We ran GGA-PBEsol on SiO2 (space group Ia-3d) (+1.5% biaxial strain in the (111) plane, other dimensions held) and found that its mean distance to the nearest neighbour is 1.626 Å, its shortest distance from O to its first shell of neighbours is 1.625 Å and its longest distance from O to its first shell of neighbours is 1.631 Å.
When Pt5Ga3 (space group Pbam) (-3% uniaxial strain along [001], other dimensions held) is calculated with r²SCAN, the mean distance to the nearest neighbour is 2.559 Å, the shortest distance from Ga to its first shell of neighbours is 2.531 Å and the longest distance from Ga to its first shell of neighbours is 3.046 Å.
We ran HSE06 on Ge (space group P43212) (+1% biaxial strain in the (001) plane, other dimensions held) and found that its mean distance to the nearest neighbour is 2.500 Å, its shortest distance from Ge to its first shell of neighbours is 2.500 Å and its longest distance from Ge to its first shell of neighbours is 2.522 Å.
When Ti5MoRu4 (space group P4/mmm) (+3% shear strain between [001] and [110]) is calculated with r²SCAN, the mean distance to the nearest neighbour is 2.624 Å, the shortest distance from Ru to its first shell of neighbours is 2.606 Å and the longest distance from Ru to its first shell of neighbours is 2.716 Å.
When CuTlSe2 (space group P-4m2) (on the lattice of CuTlS2) is calculated with r²SCAN, the mean distance to the nearest neighbour is 2.374 Å and the mean distance from the Se site to its 4 nearest neighbours is 2.446 Å.
When RuIn3 (space group P42/mnm) (+1.5% biaxial strain in the (110) plane, other dimensions held) is calculated with HSE06, the mean distance to the nearest neighbour is 2.688 Å, the shortest distance from In to its first shell of neighbours is 2.652 Å and the longest distance from In to its first shell of neighbours is 2.803 Å.
When Hf3Ni4 (space group I4/mmm) (on the lattice of Ti3Ni4) is calculated with r²SCAN, the mean distance to the nearest neighbour is 2.518 Å and the mean distance from the Hf site to its first shell of neighbours is 2.755 Å.
When Mg2Al2Se5 (space group P-3m1) (+3% shear strain between [1-100] and [0001]) is calculated with HSE06+D3, the mean distance to the nearest neighbour is 2.450 Å, the shortest distance from Al to its first shell of neighbours is 2.281 Å and the longest distance from Al to its first shell of neighbours is 2.465 Å.
We ran r²SCAN on TaNb2WC4 (space group R3m) (on the lattice of ZrNb2WC4) and found that its mean distance to the nearest neighbour is 2.231 Å and its mean distance from the Ta site to its 6 nearest neighbours is 2.244 Å.
When HfMn2As2 (space group I4/mmm) (on the lattice of HfMn2P2) is calculated with r²SCAN, the mean distance to the nearest neighbour is 2.334 Å and the mean distance from the As site to its 5 nearest neighbours is 2.207 Å.
When ordered NaGaSe0.5Te1.5 (space group Fmm2) (on the lattice of In2Ga2SeTe3) is calculated with GGA-PBEsol, the mean distance to the nearest neighbour is 2.736 Å and the mean distance from the Na site to its 10 nearest neighbours is 3.408 Å.
When Y2NiGe3 (space group P6/mmm) (+3% biaxial strain in the (11-20) plane, other dimensions held) is calculated with r²SCAN, the mean distance to the nearest neighbour is 2.575 Å, the shortest distance from Y to its first shell of neighbours is 3.127 Å and the longest distance from Y to its first shell of neighbours is 3.291 Å.
We ran r²SCAN on YZr4O10 (space group I4/m) (+3% shear strain between [110] and [001]) and found that its mean distance to the nearest neighbour is 2.196 Å, its shortest distance from Zr to its first shell of neighbours is 2.177 Å and its longest distance from Zr to its first shell of neighbours is 2.261 Å.
When Tl2CuMnCl6 (space group C2/m) (spins 120° spiral) is calculated with GGA-PBEsol, the mean distance to the nearest neighbour is 2.589 Å.
When Lu3AlO6 (space group Cmc2_1) (+3.6% biaxial strain in the (100) plane, other dimensions held) is calculated with HSE06, the mean distance to the nearest neighbour is 2.005 Å, the shortest distance from Lu to its first shell of neighbours is 2.207 Å and the longest distance from Lu to its first shell of neighbours is 2.625 Å.
When a two-dimensional crystal of Nb2MoS6 is calculated with r²SCAN, the mean distance to the nearest neighbour is 2.433 Å, the height between the outermost atoms is 3.083 Å, the lattice constant a is 5.721 Å and the mean distance from the Nb site to its 6 nearest neighbours is 2.467 Å.
When Y2ScBiS6 (space group C2/m) (on the lattice of Y2LuScS6) is calculated with GGA-PBEsol, the mean distance to the nearest neighbour is 2.602 Å and the mean distance from the Bi site to its 6 nearest neighbours is 2.720 Å.
When ordered Sn0.1Ge0.3Si0.6 (space group Imm2) (+2.25% shear strain between [001] and [010]) is calculated with HSE06, the mean distance to the nearest neighbour is 2.399 Å, the shortest distance from Ge to its first shell of neighbours is 2.392 Å and the longest distance from Ge to its first shell of neighbours is 2.589 Å.
When Rb2GeClBr5 (space group I4mm) (+2.4% biaxial strain in the (001) plane, other dimensions held) is calculated with HSE06, the mean distance to the nearest neighbour is 2.736 Å, the shortest distance from Ge to its first shell of neighbours is 2.293 Å and the longest distance from Ge to its first shell of neighbours is 2.492 Å.
We ran r²SCAN on Ir3Al3Si (space group R-3m) (on the lattice of Co3Al3Si) and found that its mean distance to the nearest neighbour is 2.402 Å and its mean distance from the Ir site to its 8 nearest neighbours is 2.416 Å.
When Ti3MoAl2 (space group P-3m1) (+1.5% uniaxial strain along [0001], other dimensions held) is calculated with r²SCAN, the mean distance to the nearest neighbour is 2.719 Å, the shortest distance from Ti to its first shell of neighbours is 2.688 Å and the longest distance from Ti to its first shell of neighbours is 3.241 Å.
When ordered Cs0.5Rb0.5PbBr3 (space group P4/mmm) (+1.2% shear strain between [110] and [001]) is calculated with HSE06, the mean distance to the nearest neighbour is 3.217 Å, the shortest distance from Cs to its first shell of neighbours is 4.204 Å and the longest distance from Cs to its first shell of neighbours is 4.243 Å.
We ran r²SCAN on ScZr2Au3Al3 (space group Amm2) (on the lattice of ScZr2Cu3Al3) and found that its mean distance to the nearest neighbour is 2.612 Å and its mean distance from the Au site to its 9 nearest neighbours is 2.680 Å.
We ran r²SCAN on defect chalcopyrite HgGa2Se4 (+3% uniaxial strain along [001], other dimensions held) and found that its mean distance to the nearest neighbour is 2.473 Å, its shortest distance from Hg to its first shell of neighbours is 2.691 Å and its longest distance from Hg to its first shell of neighbours is 2.691 Å.